Computed values

Q: What does transition-state theory on ωB97M-V//PBE0-D3(BJ) give for the gas-phase reaction SnMe(NMe2)3 + NH3 → SnMe(NH2)(NMe2)2 + HNMe2 (remark: not checked against measurements; the barrier from the reactants' complex may be much higher)?
A: The log10 of the rate per molecule in s⁻¹ under 100 Pa of the co-reactant (200 °C) is -3.6, the log10 of the rate per molecule in s⁻¹ under 100 Pa of the co-reactant (300 °C) is -2.5 and the log10 of the rate per molecule in s⁻¹ under 100 Pa of the co-reactant (400 °C) is -1.8.

Q: What does r²SCAN+rVV10 give for an isolated slab with 8 metal-atom layers built from bulk ferroelectric Pca21 Hf₀.₅Zr₀.₅O₂ in the (011) orientation (c is the polar axis, cation planes alternate between Hf and Zr, per 1×2 cell of 75 Å²: 3 × F⁻ addition on the positive surface, 3 × O-to-F exchange on the negative surface) (remark: not checked against measurements)?
A: The change from the bulk in the spacing between cation layers 1 and 2 (counted from the polarization's positive face) is -16.5 %, the change from the bulk in the spacing between cation layers 2 and 3 (counted from the polarization's positive face) is 6.0 %, the change from the bulk in the spacing between cation layers 3 and 4 (counted from the polarization's positive face) is -3.7 %, the change from the bulk in the spacing between cation layers 4 and 5 (counted from the polarization's positive face) is -1.7 %, the change from the bulk in the spacing between cation layers 5 and 6 (counted from the polarization's positive face) is -0.5 % and the change from the bulk in the spacing between cation layers 6 and 7 (counted from the polarization's positive face) is 1.7 %.

Task: estimate the r2SCAN result for an O atom (bonded to 1 In, 1 Ga and 1 Zn; 2.73 Å from the defect) at interstitial H (charge -1; as a hydroxyl; nearest metals Ga at 2.3 Å, Zn at 2.6 Å, Ga at 2.7 Å, Zn at 2.9 Å and Zn at 3.3 Å) in amorphous 1:3:2 indium-gallium-zinc oxide (remark: not checked against measurements; a learned potential made the glass; metals trap two of the electrons, and in HSE06 such forms are almost never as stable as charge +1; without the cell's charged background, about 0.2 eV higher per unit of positive charge; with the core hole its sign may differ).
Answer: initial-state O 1s binding-energy shift (relative to its element's mean in the defect-free film) -0.15 eV and initial-state O 1s binding-energy shift (relative to the same atom without the defect) 0.12 eV

Task: estimate the scalar-relativistic PBE0 result for the cobalt–silver neutral-atom pair in isolation (lowest potential curve found, separated-atom asymptote set to zero) (remark: not checked against measurements).
Answer: interaction energy (2.2 Å apart) -1.022 eV

Task: estimate the harmonic transition-state theory on rev-vdW-DF2 result for the bond scission of adsorbed CH₃N(C)CH₂CNCH₂ that gives CH₃N(C)CH₂CNCH* and H* on cobalt (0001) (remark: this method missed its lab check on barriers).
Answer: log10 of the forward rate constant in s⁻¹ (200 °C) 8.8, log10 of the forward rate constant in s⁻¹ (300 °C) 9.6, log10 of the forward rate constant in s⁻¹ (400 °C) 10.2 and log10 of the backward rate constant in s⁻¹ (300 °C, per site at unit coverages) 8.2

Task: estimate the harmonic transition-state theory on r²SCAN+rVV10//rev-vdW-DF2 result for splitting of chemisorbed CHOH into adsorbed COH and a hydrogen adatom on Si-terminated MoSi₂(112) with the tetragonal structure (remark: the same calculation in rev-vdW-DF2 missed its lab check on barriers).
Answer: log10 of the backward rate constant in s⁻¹ (300 °C, per site at unit coverages) 2.3

Q: What does PBEsol on r²SCAN geometries give for an added Ni atom in a-Si₃N₄ (most stable site in each amorphous cell, cell-averaged) (remark: not checked against measurements; a learned potential made the glass; the guest binds to a flaw of the glass in some cells; this method may prefer other sites)?
A: The transition level above valence band (+1/0) is 1.05 eV.

Q: What does optB88-vdW//r²SCAN+rVV10 give for the reaction Zr(NMe2)4 → Zr(NMe2)3* + NMe2* (Zr(NMe2)4 = tetrakis(dimethylamido)zirconium) at a full inhibitor layer of acetylacetone (enol) (bound by Hacac → C5H7O2* + ½ H2; 2.7 per nm²) on bare W(110) (1.48 nm² cell) (remark: not checked against measurements; from a constrained structure, not a true saddle; the inhibitors move aside, over an unknown barrier)?
A: The transition-state energy (relative to the separated reactants) is 1.41 eV, the activation barrier (from the adsorbed state) is 2.35 eV and the shift of the transition-state energy by the inhibitor (inhibited less uninhibited surface, each at its best site) is 4.53 eV.